DFT results

hydroxylated wurtzite ZnO(101̄0) (OH_t 3.0 nm⁻², OH_br 3.0 nm⁻², H₂O 3.0 nm⁻²), C atom (in C4H10AlO; bonded to H, O and 2 C) of the adsorbed product of the step O-H* + AlMe2(OiPr) → O-AlMe(OiPr)* + CH4, adsorption density 0.75 nm⁻²
functional: HSE06 ΔSCF on r²SCAN+rVV10 geometries
remark: its lab check passed, but had no case like this; the product may have lower forms
C 1s BE (vs. E_vac of the adsorbate-free surface, one-point calibration to experiment): 291.06 eV

dimerized Si(100) (2×1) with a monolayer of F, one on each dimer atom, C atom (in C8H24N4Zr; bonded to 3 H and N; one of 8 alike) of reacted Zr(NMe2)4 (split into C4H12F2N2Zr (with F2 from the slab, with no bond to the surface) and 2 × C2H6N (on Si)), adsorption density 0.85 nm⁻²
functional: HSE06 ΔSCF on r²SCAN+rVV10 geometries
remark: its lab check passed, but had no case like this; other products may be lower
C 1s BE (vs. E_vac of the adsorbate-free surface, one-point calibration to experiment): 291.03 eV

α-cristobalite SiO₂(101) with 4.9 Q³ silanols/nm², C atom (in C2H6O3P; bonded to 3 H and O; one of 2 alike) of the adsorbed product of the step O-H* + PO(OMe)3 → O-PO(OMe)2* + MeOH, adsorption density 0.61 nm⁻²
functional: r²SCAN ΔSCF on r²SCAN+rVV10 geometries
remark: its lab check passed, but had no case like this; the product may have lower forms
C 1s BE (vs. E_vac of the adsorbate-free surface, one-point calibration to experiment): 292.55 eV

amorphous HfO₂ bearing 6.7 OH groups per square nanometer, C atom (in C12H29N3Ta; bonded to N and 3 C) of the adsorbed product of the step O-H* + Ta(NtBu)(NEt2)3 → O-Ta(NtBu)(NEt2)2* + HNEt2, adsorption density 0.84 nm⁻²
functional: PBEsol ΔSCF on r²SCAN+rVV10 geometries
remark: its lab check passed, but had no case like this; one small patch, and a learned potential made the glass; the product may have lower forms
C 1s BE (vs. E_vac of the adsorbate-free surface, one-point calibration to experiment): 290.11 eV

W(110), with half a layer of O in threefold hollows (2×1), C atom (in C6H18N3Ti; bonded to 3 H and N; one of 6 alike) of the adsorbed product of the step Ti(NMe2)4 → Ti(NMe2)3* + NMe2*, coverage 0.88 per nm²
functional: RPBE ΔSCF on r²SCAN+rVV10 geometries
remark: its lab check passed, but had no case like this; the product may have lower forms
C 1s core-level binding energy relative to EF (calibrated against one experimental peak): 285.20 eV

Ru(0001), with a quarter layer of O in hcp hollows (2×2), C atom (bonded to 3 H and Al) of intact adsorbed AlMeCl2, coverage 0.99 per nm²
functional: RPBE ΔSCF on r²SCAN+rVV10 geometries
remark: its lab check passed, but had no case like this; the hole is probably overscreened in this small cell
C 1s core-level binding energy relative to EF (calibrated against one experimental peak): 283.85 eV

(0001)-oriented β-Si₃N₄ with surface concentrations of 6.0 × 10¹⁴ NH₂/cm² and 6.0 × 10¹⁴ NH/cm², C atom (in a molecule with no bond to the surface; bonded to 3 H and N; one of 8 alike) of intact adsorbed Ti(NMe2)4, adsorption density 0.67 nm⁻²
functional: r²SCAN ΔSCF on r²SCAN+rVV10 geometries
remark: its lab check passed, but had no case like this
C 1s BE (vs. E_vac of the adsorbate-free surface, one-point calibration to experiment): 289.91 eV

hydroxylated monoclinic ZrO2(-111), with 4.5 bridging OH per nm², C atom (bonded to 3 H and N; one of 8 alike) of intact adsorbed Sn(NMe2)4, coverage 0.75 per nm²
functional: PBEsol ΔSCF on r²SCAN+rVV10 geometries
remark: its lab check passed, but had no case like this; a bond of the surface opens
C 1s BE (vs. E_vac of the adsorbate-free surface, one-point calibration to experiment): 289.73 eV

AlN(0001) with 75% NH₂ and 25% NH₃ on the top-layer Al sites, C atom (bonded to 2 H, C and Al; one of 3 alike) of intact adsorbed AlEt3, adsorption density 1.00 nm⁻²
functional: r²SCAN ΔSCF on r²SCAN+rVV10 geometries
remark: its lab check passed, but had no case like this; the slab has an unscreened polarization field; the slab's own field lowers the top's lines by roughly 0.55 eV against the substrate's
C 1s BE (vs. E_vac of the adsorbate-free surface, one-point calibration to experiment): 287.05 eV

hydroxylated α-Al₂O₃(0001) slab carrying 15.3 bridging OH groups per square nanometer of surface, C atom (in C5H5Ni; bonded to H, 2 C and Ni; one of 5 alike) of the adsorbed product of the step O-H* + NiCp2 → O-Ni(C5H5)* + CpH, adsorption density 0.73 nm⁻²
functional: r²SCAN ΔSCF on r²SCAN+rVV10 geometries
remark: its lab check passed, but had no case like this; the product may have lower forms
C 1s BE (vs. E_vac of the adsorbate-free surface, one-point calibration to experiment): 288.54 eV

clean Cu(111), C atom (bonded to 3 H and N; one of 8 alike) of intact adsorbed Ge(NMe2)4, adsorption density 1.14 nm⁻²
functional: PBEsol ΔSCF on r²SCAN+rVV10 geometries
remark: its lab check passed, but had no case like this; the hole is probably overscreened in this small cell
C 1s core-level binding energy relative to EF (calibrated against one experimental peak): 285.68 eV

amorphous Si2N2O with 1.7 NH2, 3.4 OH and 3.4 NH per nm², C atom (bonded to 3 F and C; one of 2 alike) of intact adsorbed hexafluoroacetylacetone (enol), coverage 0.85 per nm²
functional: r²SCAN ΔSCF on r²SCAN+rVV10 geometries
remark: its lab check passed, but had no case like this; one small patch, and a learned potential made the glass; the surface is metastable, as it has a lower form; at best metastable, as a reacted form is lower
C 1s BE (vs. E_vac of the adsorbate-free surface, one-point calibration to experiment): 297.36 eV